First-principles data

GeSi6C7 (space group I-4m2) by PET-OMAD-S (machine-learned potential) => V/N 11 Å^3/atom
ScRhPtIn intermetallic (space group I-4m2) by PET-OMat-S (machine-learned potential) => V/N 17 Å^3/atom
YHfGe (yttrium hafnium germanide) (space group P4/nmm) by MS0 => V/N 23 Å^3/atom
Ba2CaPb3S6 (barium calcium lead sulfide) (space group C2/m) by r²SCAN => V/N 28 Å^3/atom
Cd4PbTe5 (cadmium lead telluride) (space group R3m) by MACE-MPA-0+D3(BJ) (machine-learned potential) => V/N 37 Å^3/atom
La2Pd2SnAs (lanthanum palladium tin arsenide) (space group P-6m2) by PET-OMAD-S (machine-learned potential) => V/N 23 Å^3/atom
Mg2LaY3 intermetallic (space group P4/mmm) by HSE => V/N 31 Å^3/atom
calcium thioaluminate (CaAl2S4) (space group R-3m) by vdW-DF3-opt2 => V/N 22 Å^3/atom
CdHgZn2S4 (cadmium mercury zinc sulfide) (space group Amm2) by PET-OMat-S (machine-learned potential) => V/N 23 Å^3/atom
Ca3CdO4 (calcium cadmium oxide) (space group Pm-3m) by vdW-DF3-opt1 => V/N 13 Å^3/atom
Ga5P2As3 (space group I-4m2) by HSE => V/N 22 Å^3/atom
Ag4CuAu3Sb4 (space group I-42m) by PET-MAD-S 1.6 (machine-learned potential) => V/N 21 Å^3/atom